Calculations on an O atom (bonded to 1 Ga and 2 Zn; 2.72 Å from the defect) at an O vacancy holding one H (charge -1; as H on metal; the missing O was bonded to 2 Ga and 1 Zn; nearest metals Ga at 2.0 Å, Ga at 2.2 Å, In at 2.6 Å, Zn at 2.6 Å and Ga at 3.3 Å) in underdense amorphous InGaZnO₄ of density 5.24 g/cm³ with r2SCAN meta-GGA (remark: not checked against measurements; a learned potential made the glass; it may ionize in a larger cell; metals trap two of the electrons, and in HSE06 such forms are almost never as stable as charge +1; without the cell's charged background, about 0.2 eV higher per unit of positive charge; with the core hole its sign may differ) yield an O 1s binding energy shift in the initial-state approximation, relative to the O mean in the pristine film of 0.01 eV and an initial-state O 1s core-level shift (CLS) from the same atom's binding energy in the pristine structure of 0.16 eV.